Simulation summary

I41/amd TiO$_2$ (anatase) as a freestanding (101) slab 6 cation layers thick, 2×1 cell, bare, doped with 1 N for O and 1 F for O per 39 Å² cell, dopants in the second cation layer by r²SCAN+rVV10 (remark: not checked against measurements) -> shortest distance from N to F 2.57 Å, mean change in the bond vectors far from the dopants 0.02 Å